DFT results

gold gallium antimonide (Au2GaSb) (I-42d, no. 122), (110) surface plane, 9.6 Å thick film by r2SCAN (remark: doubtful: it includes the strain energy of another functional's geometry) -> γ_surf 0.45 J/m²
intermetallic MnAgZn (P4/nmm, no. 129), (110) surface plane, 3.9 Å thick film by optPBE-vdW -> density of states within about 0.2 eV of the Fermi energy 0.869 states/eV per atom
Pb6 S5 Se1 (Pmmm, no. 47), phosphorus incorporated on the sulfur sublattice (site 3 of 3), 1 out of 10 by r2SCAN -> lattice parameter a 4.211 Å, lattice parameter b 5.998 Å, lattice constant c 12.75 Å, mean dopant–neighbour distance over the 6 closest atoms 2.922 Å, ΔV/V (per-atom volumes) -1.032 %
barium strontium ruthenium oxide (Ba3SrRu2O9) (P-3m1, no. 164), cobalt incorporated on the ruthenium sublattice, 1 out of 6 by PBEsol (remark: doubtful) -> density of states within about 0.4 eV of the Fermi energy 0.374 states/eV per atom, spin polarization near EF 1.57 %, net magnetic moment of the simulation cell (spin only) 3.574 Bohr magnetons, largest local spin magnetic moment μ_spin 1.161 Bohr magnetons
Al2 In5 N2 P5 (Imm2, no. 44), neutral indium antisite on the aluminum site (next to 4 P), 28-atom supercell by r2SCAN -> mean outward relaxation of the nearest neighbours around the defect 0.141 Å, greatest distance moved by any host atom 0.148 Å
F2 Mg1 Mn2 O8 P2 (P1, no. 1) by LDA -> largest local spin magnetic moment μ_spin 3.601 Bohr magnetons
calcium zirconium vanadium oxide (CaZrV2O8) (I-4m2, no. 119), (100) surface plane, 10.5 Å thick film by HISS+SOC -> computed energy gap 4.76 eV
In1 S3 Si1 (P-31m, no. 162), sheet, thickness of 2 layers by rev-vdW-DF2 -> cleavage energy 0.29 J/m²
tungsten aluminum oxide (WAlO4) (Cmmm, no. 65), (010) surface plane, 13.3 Å thick film by optB86b-vdW -> density of states within about 0.2 eV of the Fermi energy 0.359 states/eV per atom
Hf5Ga2Sb (Fmmm), Sn substituting for Sb, 1 in 4 by HISS -> density of states within about 0.4 eV of the Fermi energy 0.750 states/eV per atom
copper gallium oxide (CuGaO2) (Pna21, no. 33), aluminum incorporated on the gallium sublattice, 1 out of 8 by r2SCAN -> lattice parameter a 5.332 Å, lattice parameter b 6.479 Å, lattice constant c 5.406 Å, mean dopant–neighbour distance over the 4 closest atoms 1.773 Å, ΔV/V (per-atom volumes) -0.799 %
As1 Cd1 P1 Sn1 (I212121, no. 24), silicon incorporated on the arsenic sublattice, 1 out of 10 by r2SCAN -> computed widest gap in the density of states around EF 0.342 eV, computed energy separation between the highest filled and lowest empty states 0.000 eV
intermetallic Mg7Ga4 (P-6m2, no. 187), silicon incorporated on the gallium sublattice (11-fold site), 1 out of 12 by r²SCAN+SOC -> density of states within about 0.4 eV of the Fermi energy 0.277 states/eV per atom
intermetallic Ca6Mg5Al (Immm, no. 71) by HSE06 -> density of states within about 0.4 eV of the Fermi energy 0.596 states/eV per atom
intermetallic Y3Ru2Ni (P4/mmm, no. 123) by vdW-DF2 -> density of states within about 0.4 eV of the Fermi energy 0.520 states/eV per atom
Ge8 S3 Se5 (P1, no. 1), neutral missing germanium atom (site 6 of 6), 32-atom supercell by rVV10 (remark: doubtful) -> net magnetic moment of the simulation cell (spin only) 0.154 Bohr magnetons, largest local spin magnetic moment μ_spin 0.024 Bohr magnetons
RbTlCdSe2 (C2/m), (010) surface, 8.8 Å film by HISS -> ionization potential (IP) 4.70 eV
Al2 Mg1 Pd1 Pt2 Zr3 (Amm2, no. 38), (010) surface plane, 6.2 Å thick film by r²SCAN+SOC (remark: doubtful) -> density of states within about 0.2 eV of the Fermi energy 0.936 states/eV per atom
intermetallic Pd3Au2AgSn6 (C2/m, no. 12) by PBEsol -> E_f -0.36 eV atom⁻¹
copper cobalt tin sulfide (Cu4CoSn2S7) (C2, no. 5) by PBEsol (remark: not the ground state) -> net magnetic moment μ 0.21 Bohr magnetons per atom
strontium hafnium sulfide (Sr2HfS4) (Pbam, no. 55), (100) surface plane, 10.9 Å thick film by optPBE-vdW -> CBM depth below vacuum 4.05 eV
intermetallic ZrAuGa (P63mc, no. 186) by PBEsol (remark: without LO-TO splitting) -> maximum zone-center phonon frequency (no LO-TO splitting) 217 cm^-1
rubidium potassium calcium hydride (RbKCaH4) (I4mm, no. 107), (100) surface plane, 4.4 Å thick film by LDA -> ionization potential (IP) 4.15 eV
ZrCoC (P-62m) by PBEsol -> density of states within about 0.4 eV of the Fermi energy 0.598 states/eV per atom, spin polarization near EF 7.31 %, largest local spin magnetic moment μ_spin 0.594 Bohr magnetons